{"formula": "Cu2InSb", "sg": "P-6m2, No. 187", "xc": "PBEsol", "elastic Debye temperature [K]": 268.3}
{"formula": "α-MoB2", "sg": "P6/mmm", "lab value": "MoB2 (phase not stated): Debye temperature 534 K (calorimetric, low temperature, acoustic modes only convention, low-temperature heat capacity)", "xc": "PBEsol", "elastic Debye temperature [K]": 780.5}
{"formula": "NbRh3", "sg": "Pm-3m, No. 221", "xc": "r2SCAN", "elastic Debye temperature [K]": 502.4}
{"formula": "ordered AlP0.5As0.5", "sg": "P3m1, No. 156", "xc": "PBEsol", "elastic Debye temperature [K]": 434.8}